* methylated a-SiO₂ (SiOCH model) with 2.8 Si-CH₃ and 1.4 OH per nm², CF3COOH adsorbed, 1.45 nm² cell, gas at 10 Pa: transition-state theory on rev-vdW-DF2//r²SCAN+rVV10 (remark: not checked against measurements; one patch of a glass that a learned potential made; the slab may have a lower form) log10(θ) at adsorption-desorption equilibrium for the intact molecule, 250 °C, reactions ignored -6.8